Computed values

formula	system	method	remark	relaxation volume of the defect with charge -1, electron chemical potential at the VBM [Å3]	trace of the relaxation volume tensor for q = -1, EF at the CBM [Å3]	lowest (most negative or least positive) strain derivative of the formation energy among defect orientations, (001) biaxial tension, charge state -1, Fermi level at the valence band maximum [meV/%]	(dE_f/dε_∥)_max over orientations, (001) biaxial strain, tension positive, q = -1, EF = E_VBM [meV/%]	strain derivative of the defect formation energy for uniaxial stress along [110] (tensile strain positive), charge state -1, EF at the VBM, minimum over defect orientations [meV/%]	upper limit over orientations of the formation energy vs. tensile strain slope, uniaxial stress along [110], charge -1, Fermi energy at the valence band edge [meV/%]
zinc-blende silicon carbide	silicon–carbon divacancy, global-minimum configuration found for each charge state	DD-r²SCAN	not checked against measurements	-1.0	-0.7	-29	43	-24	49